## Si⁰→Si²⁺→O migration step of Ne in the Si(001)/SiO2 interface structure (entry 12 of model A, with Si–Si = 2.33 Å and ∠(Si–O–Si) = 138°)
PET-MAD (a learned potential) results
formation energy E_f relative to the atom in bulk crystalline Si: -2.70 eV
E_mig: 0.182 eV

## Si(110)/SiO2 interface model C at -3.0% strain with P migrating along NH-Si(IV)-O around site 30 (NH in place of one O, Si-O-Si angles 156° and 147°)
r²SCAN (VASP, on a learned potential's structure) results
formation energy E_f relative to the atom in bulk crystalline Si: 4.01 eV
final-state energy relative to the initial state of the hop: 0.477 eV

## O jump along O–Si(IV)–O in a-SiO2 (model B, site 50, ∠Si–O–Si = 129° and 134°, ε = -2.1%)
HSE06 hybrid DFT results
formation energy E_f relative to the atom in bulk crystalline Si: 4.31 eV
E_mig: 2.12 eV

## P hopping along Si⁰-Si³⁺-O at a Si(110)/SiO2 interface, model E (entry 50: Si-Si 2.38 Å, Si-O-Si 145°)
HSE06 hybrid DFT results
formation energy E_f relative to the atom in bulk crystalline Si: 2.19 eV
final-state energy relative to the initial state of the hop: 1.26 eV